Simulation summary

Y8Te3 (C2/m, #12), +1% equibiaxial strain in (100)
functional: r2SCAN meta-GGA
density of states within about 0.4 eV of the Fermi level: 0.953 states/eV per atom
energy relative to the unstrained cell: 2.034 meV/atom
mean in-plane stress, positive in tension: 1.037 GPa

HgScAu (P63/mmc, #194)
functional: SG4
density of states within about 0.4 eV of the Fermi level: 0.530 states/eV per atom
energy relative to the P-62m structure: -29.84 meV/atom